Simulation summary

Formula  Space group  System  Method  Remark  Result
hexagonal Ti  P6/mmm, No. 191  (10-10) slab, 9.0 Å slab  DFT (PBE)  -  near-Fermi-level density of states (DOS, window half-width ≈ 0.2 eV) 1.530 states/eV per atom
MnP-type NiSi  Pnma  (001) surface, 11.2 Å film  WC  -  near-Fermi-level density of states (DOS, window half-width ≈ 0.2 eV) 0.386 states/eV per atom
orthorhombic MoPt2  Immm, No. 71  (001) slab, 12.4 Å slab  optB88-vdW  -  near-Fermi-level density of states (DOS, window half-width ≈ 0.2 eV) 0.844 states/eV per atom
orthorhombic TiWSi4  F222, No. 22  (110) slab, 8.2 Å slab  rev-vdW-DF2  -  near-Fermi-level density of states (DOS, window half-width ≈ 0.2 eV) 0.523 states/eV per atom
cubic Mg3Ru2  P4_132, No. 213  (001) slab, 5.2 Å slab  DFT (PBE)  -  near-Fermi-level density of states (DOS, window half-width ≈ 0.2 eV) 0.553 states/eV per atom
PdAs2  Pa-3  (001) surface, 11.9 Å film  DFT (r2SCAN)  doubtful  near-Fermi-level density of states (DOS, window half-width ≈ 0.2 eV) 0.176 states/eV per atom
VO2(R)  -  (100) slab, 4.5 Å slab  PW91  -  near-Fermi-level density of states (DOS, window half-width ≈ 0.2 eV) 0.375 states/eV per atom; spin polarization ratio near the Fermi energy 99.93 %; largest on-site spin moment 1.031 Bohr magnetons
4H-Ag  P63/mmc  (0001) surface, 12.1 Å film  DFT (LDA)  -  near-Fermi-level density of states (DOS, window half-width ≈ 0.2 eV) 0.289 states/eV per atom
Au3Li  Pm-3m  (111) surface, 6.9 Å film  DFT (LDA)  doubtful  near-Fermi-level density of states (DOS, window half-width ≈ 0.2 eV) 0.410 states/eV per atom
NbW2  P-3m1  (10-10) surface, 11.7 Å film  DFT (PBEsol)  -  near-Fermi-level density of states (DOS, window half-width ≈ 0.2 eV) 0.632 states/eV per atom
hexagonal CdPb  P-6m2, No. 187  -  DFT (PBEsol)  -  near-Fermi-level density of states (DOS, window half-width ≈ 0.2 eV) 0.453 states/eV per atom
TiSe  -  (100) slab, thickness t ≈ 10 Å  DFT (PBEsol)  -  near-Fermi-level density of states (DOS, window half-width ≈ 0.2 eV) 0.805 states/eV per atom